Formula  Symmetry  Method  Remark  Result
SiGe  P3m1  Tersoff (force field)  -  Hill-averaged shear modulus G_H 56.40 GPa; Hill-averaged Young's modulus 138.9 GPa; elastic stiffness c11 166.6 GPa; elastic stiffness c12 52.30 GPa; elastic stiffness c13 39.88 GPa; elastic stiffness c33 178.8 GPa
monoclinic Mg2Sb2O7  C2/m, monoclinic  SevenNet-0 (machine-learned potential)  -  Hill-averaged shear modulus G_H 33.04 GPa; Hill-averaged Young's modulus 87.45 GPa; Poisson's ratio (Voigt–Reuss–Hill average) 0.324; isotropic aggregate V_P 5.444 km s⁻¹; S-wave velocity of the polycrystalline material 2.780 km s⁻¹; Debye temperature from elastic constants 382.3 K
orthorhombic AlRu3  Immm, orthorhombic  PET-MAD-S 1.6 (machine-learned potential)  -  Hill-averaged shear modulus G_H 124.7 GPa; Hill-averaged Young's modulus 319.7 GPa; Poisson's ratio (Voigt–Reuss–Hill average) 0.282; isotropic aggregate V_P 6.359 km s⁻¹; S-wave velocity of the polycrystalline material 3.506 km s⁻¹; Debye temperature from elastic constants 488.4 K
WTi2VSi4  Pmm2  SevenNet-l3i5 (machine-learned potential)  doubtful: it relaxed to a cell whose proportions differ from the given one's by over 8%  Hill-averaged shear modulus G_H 72.84 GPa; Hill-averaged Young's modulus 192.4 GPa; Poisson's ratio (Voigt–Reuss–Hill average) 0.321; isotropic aggregate V_P 6.559 km s⁻¹; S-wave velocity of the polycrystalline material 3.367 km s⁻¹; Debye temperature from elastic constants 462.5 K
trigonal ordered Ga0.5Al0.5Sb  P3m1, trigonal  PBE  -  Hill-averaged shear modulus G_H 28.00 GPa; Hill-averaged Young's modulus 70.00 GPa; elastic stiffness c11 88.26 GPa; elastic stiffness c12 29.65 GPa; elastic stiffness c13 20.62 GPa; elastic stiffness c33 101.9 GPa
trigonal NbSi5C6  P3m1, trigonal  PET-OMat-S (machine-learned potential)  -  Hill-averaged shear modulus G_H 113.2 GPa; Hill-averaged Young's modulus 285.4 GPa; elastic stiffness c11 408.6 GPa; elastic stiffness c12 97.12 GPa; elastic stiffness c13 82.13 GPa; elastic stiffness c33 452.7 GPa
In3Ga4As7  R3m  PET-OMAD-S (machine-learned potential)  -  Hill-averaged shear modulus G_H 29.64 GPa; Hill-averaged Young's modulus 75.93 GPa; elastic stiffness c11 102.4 GPa; elastic stiffness c12 37.64 GPa; elastic stiffness c13 31.02 GPa; elastic stiffness c33 115.3 GPa
rhombohedral RuBiO3  R3c, rhombohedral  MACE-MPA-0 (machine-learned potential)  -  Hill-averaged shear modulus G_H 36.34 GPa; Hill-averaged Young's modulus 99.27 GPa; elastic stiffness c11 211.4 GPa; elastic stiffness c12 155.1 GPa; elastic stiffness c13 92.58 GPa; elastic stiffness c33 115.9 GPa